Calculated properties

r2SCAN+rVV10 gives calcium-doped HfO$_{2}$, antipolar orthorhombic phase (Pbca), 6.25% of cation sites doped, 3.12% of oxygen sites vacant as compensation (ε$_{xx}$ = ε$_{yy}$ = 0% referred to the polar phase's (111) plane, this phase's own lowest-energy orientation, one SQS realization, Hf$_{30}$Ca$_{2}$O$_{62}$) an average effective coordination number of Ca of 5.8, a d$_{mean}$(Ca), bond length of 2.310 Å, an average effective coordination number of Hf of 6.6, a d$_{mean}$(Hf), bond length of 2.128 Å, an average effective coordination number of O of 3.4 and a d$_{mean}$(O), bond length of 2.132 Å.

r2SCAN+rVV10 predicts that the band of the O-H stretch of weakly hydrogen-bonded OH bonded to three Zn (one mode per cell) at the reacting site after the step O-H* + SiMe3(NMe2) → O-SiMe3* + HNMe2 on hydroxylated (0001) face of wurtzite-phase ZnO with bridging OH at an areal density of 5.6 nm⁻² (1.1 nm² supercell) (remark: such values missed their lab check in r2SCAN+rVV10; the slab has an unscreened polarization field; the product may have lower forms; rough for a hydrogen-bonded group) has an anharmonic wavenumber ν̃_anh (Morse approximation) of 3619 cm⁻¹.

HSE06-D3(BJ)//r2SCAN+rVV10 gives the reaction OH* + MeSO3H → O3SMe* + H2O (surface group's replacement) on hydroxylated anatase TiO$_{2}$(001), OH_t density = 4.7 nm⁻² (t = terminal) (surface cell area 1.28 nm²) (remark: not checked against measurements) an adsorption energy before reaction, E(adsorbed) − E(separated) of -1.11 eV, a reaction energy after desorption of the gaseous product, relative to the separated reactants of -0.54 eV, a reaction energy from separated reactants to adsorbed products, before desorption of -1.21 eV and an E$_{des}$ of the gaseous product of 0.68 eV.

HSE06 predicts that vanadium on Mo's site in free-standing monolayer MoSi2N4 has a stable charge state at midgap Fermi level of -1 e, a largest stable q (signed) of 0.00 e and a most negative thermodynamically stable charge of -1 e.

DD-r2SCAN predicts that Al on Ga's site next to Li on Zn's site in InGaZnO4 (P2/m) (with its cations ordered, net spin 1 μB at charge 0 and 0 μB at charge -1) (remark: the pair isn't bound at some charges; such values missed their lab check) has a ħω_eff, charge state q = 0, along the 0/-1 configuration coordinate of 33 meV, an energy released on relaxing charge state -1 from the equilibrium geometry of charge state 0 to its own of 1.36 eV, a S (q = -1, from the q = 0 geometry) of 32, a ħω_eff, charge state q = -1, along the 0/-1 configuration coordinate of 39 meV and a PL FWHM (0 K, electron capture, initial charge 0) of 0.58 eV.

r2SCAN gives an In atom (bonded to 4 O; 3.04 Å from the defect) at interstitial H (charge +1; as a hydroxyl; nearest metals In at 2.4 Å, In at 2.6 Å, Ga at 2.8 Å, In at 2.8 Å and In at 3.0 Å) in amorphous In-Ga mixed oxide with a molar In-to-Ga ratio of 3:1 (remark: such values missed their lab check, which had only other elements; a learned potential made the glass; includes a lasting rearrangement of the glass) a ¹¹⁵In NQCC (C_Q) of 199 MHz and a η (EFG) of 0.76.

r2SCAN+rVV10 gives the etch step (*O)SiF3 + HF(g) + H2O(g) → *OH + H2O(g) + SiF4(g) (HF breaking the last Si-O back bond, with H2O as the proton's relay; once the site has reacted with 1 HF) on amorphous SiO2 with 4.1 F per nm² (at the Si that starts bonded to F at 1.56, F at 1.57, F at 1.57 and O at 1.61 Å, whose 1.61 Å bond breaks, 1.45 nm² cell) (remark: one patch of a glass that a learned potential made; one site of one small amorphous model; the saddle may be that of another motion; the surface is metastable, as it has a lower form; so low a frequency is only rough) a lower bound for the imaginary wavenumber at the transition state of 58 cm⁻¹.

r2SCAN-D4//ωB97X-D3(BJ) predicts that gaseous CoCl2(thf) (name: dichloro(tetrahydrofuran)cobalt) (remark: not checked against measurements) has an ionization energy without geometry relaxation of 8.52 eV, an adiabatic ionization energy (AIE) of 8.09 eV, a vertical electron affinity (VEA) of 1.37 eV, an AEA (anion consists of loosely bound fragments) of 1.85 eV and a vertical photodetachment energy of the anion (loosely associated fragments) of 3.04 eV.

RPBE on rescaled rev-vdW-DF2 geometries gives a single Rh-for-Si substitution in the terminating Si plane of NbSi$_{2}$(10-12) (Rh moves off-site on relaxation) (remark: the same calculation in rev-vdW-DF2 missed its lab check on pure metals; metastable, as the impurity lies lower away from the site) an E$_{sub}$ (Rh replacing Si, solid Rh and Si as references) of 0.87 eV and an E$_{segr}$ from a like site at 4.1 Å depth to this site (negative if exothermic) of -0.44 eV.

r2SCAN ΔSCF predicts that an In atom (with a share of the trapped electrons; neighbours O at 2.11, 2.12 and 2.14 Å; H at 2.25 Å; nearest metal In at 2.87 Å; 1.47 Å from the defect) at an O vacancy with one H 2.3 Å away (charge -1; as H on metal; the missing O was bonded to 3 In; the metals nearest to the vacant site are In at 1.5 Å, In at 1.9 Å, In at 2.3 Å, In at 3.1 Å and In at 3.5 Å) in amorphous In-Ga-Zn oxide (In:Ga:Zn = 10:1:1) (remark: not checked against measurements; a learned potential made the glass; it may ionize in a larger cell; metals trap two of the electrons, and in HSE06 such forms are almost never as stable as charge +1; without the cell's charged background, about 0.2 eV higher per unit of positive charge) has an In 3d BE shift vs. mean In BE of the defect-free film of -0.22 eV.

r2SCAN gives an O atom (bonded to 3 Ga; 2.28 Å from the defect) at an O vacancy holding two H (charge +2; as one H on metal and a hydroxyl; the missing O was bonded to 2 In and 2 Ga; nearest metals Ga at 1.9 Å, Ga at 2.4 Å, In at 2.5 Å, In at 3.0 Å and In at 3.4 Å) in amorphous In-Ga-Zn-O (In:Ga:Zn = 2:3:1) (remark: not checked against measurements; a learned potential made the glass; without the cell's charged background, about 0.2 eV higher per unit of positive charge; with the core hole its sign may differ) an O 1s binding energy shift without final-state effects, relative to the O average in the defect-free film of 0.03 eV and a defect-induced initial-state shift in the O 1s binding energy of the same atom of 0.26 eV.

r2SCAN gives a Zn atom (bonded to 4 O; 3.86 Å from the defect) at interstitial H (charge -1; as a hydroxyl; nearest metals Ga at 2.2 Å, Ga at 2.5 Å, Zn at 2.6 Å, Zn at 2.6 Å and Zn at 2.9 Å) in amorphous Ga-Zn mixed oxide with a molar Ga-to-Zn ratio of 1:5 (remark: not checked against measurements; a learned potential made the glass; it may ionize in a larger cell; metals trap two of the electrons, and in HSE06 such forms are almost never as stable as charge +1; without the cell's charged background, about 0.2 eV higher per unit of positive charge; with the core hole its sign may differ) a Zn 1s binding energy shift without final-state effects, relative to the Zn average in the defect-free film of 0.31 eV and a defect-induced initial-state shift in the Zn 1s binding energy of the same atom of 0.09 eV.

ωB97X-D3(BJ) predicts that the TS of the ligand exchange SiF$_{4}$(g) + SiH(CH$_{3}$)$_{3}$(g) → SiHF$_{3}$(g) + SiF(CH$_{3}$)$_{3}$(g) (singlet reaction channel) has a bond-breaking Si···F distance of 1.79 Å, a breaking-bond Si-F MBO of 0.68, a bond-breaking Si···H distance of 1.78 Å, a breaking-bond Si-H MBO of 0.37, a distance between the Si and H atoms of the bond being made of 1.56 Å and a BO_Mayer(Si–H) of the forming bond of 0.59.

HSE06 gives interstitial Pt in α-Al2O3 (R-3c) (charge +1, spin 1/2, about C1 symmetry, nucleus: O with 4 Al at 1.86 to 1.99 Å, 2.48 Å from the atom with the most spin) an oxygen-17 hyperfine interaction tensor eigenvalue closest to zero of 7.20 MHz, a ¹⁷O HFC principal value A$_{ii}$ (second largest in magnitude) of 7.46 MHz, a principal component of A(¹⁷O) with the largest absolute value of 10.1 MHz and a core-polarization contribution to the ¹⁷O isotropic hyperfine coupling constant of -1.05 MHz.

RPBE//rev-vdW-DF2 predicts that the reaction SiCH3* → CH3* + Si* on Si-terminated TaSi2(10-12) precovered with 11.8 Si per nm² (1.53 nm² surface supercell) (remark: not checked against measurements; the surface itself rearranges) has a reaction energy relative to isolated adsorbed species, without coadsorbate interactions of -0.39 eV.

RPBE on r2SCAN geometries predicts that Mn migration by the interstitial mechanism in MoP (P-6m2) has a magnetic moment of Mn in the lowest-energy state of 1.03 μ_B.

r2SCAN on HSE06 geometries gives the iridium interstitial in monoclinic hafnium dioxide (P2$_{1}$/c, no. 14) (charge +2, spin 1/2, about Ci symmetry, nucleus: O with 1 Ir at 2.01 Å and 3 Hf at 2.13 to 2.23 Å, 2.01 Å from the atom with the most spin, mean of 2 alike) a quadrupolar coupling constant χ of oxygen-17 of -4.97 MHz and a spin-up minus spin-down electron count in the atom's Voronoi cell of 0.019 electrons.

r2SCAN+rVV10 predicts that single P atom on free-standing h-BN (monolayer), four-atom vacancy of one N and its three neighbours, 6 rim atoms → O (remark: not checked against measurements; roughly relaxed, and needn't be a minimum or a saddle) has a ΔE vs free atom at the neck of the widest channel of 1.74 eV.

ωB97X-D3(BJ) predicts that the gas-phase oxidative addition Ru(acac)2(CO) + SiH2Cl2 → RuH(SiHCl2)(acac)2(CO) (acac: acetylacetonate) has a Hirshfeld charge q_Ru in reactant 1 of 0.49 e, a length of the silicon–hydrogen bond that reacts in the second reactant of 1.47 Å, a Mayer's bond order for the reacting silicon-hydrogen bond in the second-listed reactant of 0.94 and a charge on the silicon centre in the second reactant by Hirshfeld partitioning of 0.35 e.

r2SCAN gives a Ga atom (bonded to 4 O; 3.33 Å from the defect) at an O vacancy holding one H (charge -1; as H on metal; the missing O was bonded to 2 Ga and 1 Zn; nearest metals Ga at 1.4 Å, Ga at 1.8 Å, Zn at 2.8 Å, Ga at 3.2 Å and Ga at 3.3 Å) in amorphous Ga-Zn oxide (Ga:Zn = 5:1) (remark: not checked against measurements; a learned potential made the glass; metals trap two of the electrons; without the cell's charged background, about 0.2 eV higher per unit of positive charge; with the core hole its sign may differ) a Ga 1s binding energy shift without final-state effects, relative to the Ga average in the defect-free film of 0.17 eV and a defect-induced initial-state shift in the Ga 1s binding energy of the same atom of 0.09 eV.

harmonic transition-state theory on RPBE//rev-vdW-DF2 predicts that decomposition of SiH$_{2}$I$_{2}$* to SiH$_{2}$I* + I* on Ru/Si-terminated RuSi(110) in the CsCl structure type, preloaded with 14.4 Si/nm² (0.97 nm² surface supercell) (remark: the reactant is unbound in this method, so this means little) has a 200 °C forward rate constant, log10(k/s⁻¹) of 3.3, a 300 °C forward rate constant, log10(k/s⁻¹) of 4.9 and a 400 °C forward rate constant, log10(k/s⁻¹) of 6.1.

HISS predicts that W on Si's site near the interface of SiO2 on Si(001) (model 3) (1.4 Å into the amorphous SiO2 from interface 2, at a site bonded to 4 O) (remark: one site in one model; one charge is only metastable; includes a wider rearrangement of the stack; the same calculation in HSE06 missed its lab check) has an ε(0/-1) − E$_{VBM}$, Si of 2.26 eV.

LDA predicts that a bilayer of GaSe-type Ga2SSe (S-Ga-Ga-Se from the bottom) in AbbA AbbA stacking (stacking sequence read from the bottom up, capital letters denote anions) (remark: not checked against measurements) has a ΔE$_{stack}$ w.r.t. AbbA BccB of 56.12 meV per unit cell, an interlayer gap Δz between the interfacial atomic planes of 3.773 Å and an electrostatic potential difference (vacuum above minus vacuum below) of 447.5 mV.

r2SCAN gives interstitial H in amorphous In-Ga-Sn-Zn oxide (In:Ga:Sn:Zn = 2:1:1:2) (145-atom sample no. 5) (remark: a learned potential made the glass; the activation energy is too high, to judge by measurements on In-Ga-Zn oxides) a macroscopic migration barrier, highest saddle on the easiest long-range path minus deepest-site energy, q = +1 of 1.23 eV.